Task: estimate the PET-OMat-S (machine-learned potential) result for ordered NiGe0.25Si0.75 [R3, rhombohedral].
Answer: ΔE_f -0.3 eV atom⁻¹

Q: What does MACE-MPA-0 (machine-learned potential) give for ordered Ta0.5Nb0.5Te4 [P422, tetragonal]?
A: The ΔE_f is -0.4 eV atom⁻¹.